Computed values

| Crystal | Space group | Theory | Calculated VBM–CBM gap [eV] |
|---|---|---|---|
| iron germanide (FeGe10) | P-3m1 | r2SCAN | 0.00 |